Computed values

[DFT-PBEsol] Ag2Al2Se3Te [C2, #5]: calculated band gap = 1.0 eV
[r2SCAN+D3(BJ)+SOC] Ti3Zn2Ga [P4/mmm], (110) surface, 4.0 Å film: density of states within about 0.2 eV of the Fermi level = 1.630 states/eV per atom
[rVV10] Cu2TiTe3 [P21/m], sheet, 2 layers: cleavage energy = 0.4 J/m²
[HISS] AgBrCl [Cm], sheet, 1 layer: calculated band gap = 0.0 eV
[HISS] (100) orthorhombic NbO3Sr surface, 11.3-Å-thick slab: work function = 2.7 eV
[rev-vdW-DF2] AgSn2InTe4 [P2/m], neutral Ag vacancy, 32-atom cell, from the pure elements (remark: doubtful: it includes the strain energy of another functional's geometry): formation energy = 0.3 eV
[BLYP] Al18Ni3TaTi2 [C2, #5] (remark: doubtful: it includes the strain energy of another functional's geometry): formation energy = -0.3 eV per atom
[MACE-MPA-0 (machine-learned potential)] Sn3Bi6SbAs2 [C2/m]: formation energy = 0.1 eV per atom
[DFT-HSE06] (11-20) Ag2CaSe2 surface [P-3m1, #164], 8.6-Å-thick slab: surface energy = 0.5 J/m²
[DFT-PBEsol] FeGe8La4Rh2Ru [Cm, #8]: volume = 20 Å³ per atom
[MS0] Au6LaSi2 [P4/mmm, #123], substitutional indium impurity at the silicon site, 1/8 substitution (remark: doubtful: it includes the strain energy of another functional's geometry): substitution energy = 0.1 eV
[DFT-HSE06] CaInNY2 [P4/mmm, #123]: bulk modulus = 80 GPa
[DFT-r2SCAN] RuCoGaGe [F-43m], (110) surface, 4.2 Å film: surface energy = 1.3 J/m²
[EV93] (101) MnNi5Pt4 surface [P4/m, #83], 9.2-Å-thick slab: calculated band gap = 0.0 eV
[BEEF-vdW] (100) Cu7GaSi2 surface [I4/mmm, #139], 4.0-Å-thick slab: density of states within about 0.2 eV of the Fermi level = 0.341 states/eV per atom
[DFT-HSE06] InCdTiCl6 [P312], neutral Cl vacancy, 27-atom cell (remark: doubtful): calculated widest gap near the Fermi level = 1.659 eV
[PET-OMat-S (machine-learned potential)] MgTaRuCo [F-43m], Rh substituting for Co, 1 in 8: substitution energy = -0.9 eV
[TM] Hf3NZn3 [Fd-3m, #227] (remark: doubtful: it includes the strain energy of another functional's geometry): formation energy = -0.8 eV per atom
[DFT-PBEsol] Nb3Au [Pm-3n], Ca substituting for Nb, 1 in 24: density of states within about 0.4 eV of the Fermi level = 1.078 states/eV per atom
[rev-vdW-DF2] (010) Ga2NTa4 surface [Pbam, #55], 14.7-Å-thick slab: work function = 4.6 eV
[r2SCAN+rVV10] Al5CuTa2 [P4/mmm, #123], substitutional gold impurity at the copper site, 1/4 substitution: density of states within about 0.4 eV of the Fermi level = 0.510 states/eV per atom
[DFT-HSE06] Ta2W3C5 [P-6m2], neutral C interstitial, 40-atom cell, from the pure elements (remark: doubtful: it includes the strain energy of another functional's geometry): formation energy = -0.4 eV
[vdW-DF2] Cl6GeMnTl2 [R-3, #148], neutral germanium-on-thallium antisite defect, 30-site supercell (remark: not the ground state): calculated widest gap near the Fermi level = 0.488 eV, calculated gap between filled and empty levels = 0.373 eV
[HSE12s] Ag3Co2Cu [P3m1, #156]: calculated band gap = 0.0 eV
[r2SCAN+SOC] CSc2 [P-3m1, #164], substitutional hafnium impurity at the scandium site, 1/18 substitution: density of states within about 0.4 eV of the Fermi level = 0.749 states/eV per atom
[DFT-PBEsol] LaNbSi3 [P63/mmc]: lowest optical phonon at the zone centre (negative if imaginary) = 93.06 cm⁻¹
[DFT-r2SCAN] ScZnIn2 [Cmcm], (001) surface, 12.4 Å film: work function = 4.0 eV
[DFT-HSE06] (11-20) hcp Sn surface, 11.8-Å-thick slab: calculated band gap = 0.0 eV [observed: bulk Sn (α): band gap 0.0 eV (0 K, direct)]
[DFT-r2SCAN] Rh4Sc5Zr [P4/mmm, #123], substitutional yttrium impurity at the scandium site (site 1 of 3), 1/20 substitution: lattice constant a = 3.231 Å, lattice constant c = 17.38 Å, mean distance from the doped site to its 8 nearest neighbours = 2.853 Å, change in volume per atom = 0.988 %
[vdW-DF-cx] Pd4Ti4Zn [I4/mmm, #139]: calculated band gap = 0.0 eV
[DFT-HSE06] Ge2MnRhSr, slab model of the (100) surface, ~8 Å thick: work function = 3.6 eV
[DFT-r2SCAN] Pd4CuIn [C2/m], Zn substituting for Pd (next to 2 Cu, 3 In and 7 Pd), 1 in 24: density of states within about 0.4 eV of the Fermi level = 0.412 states/eV per atom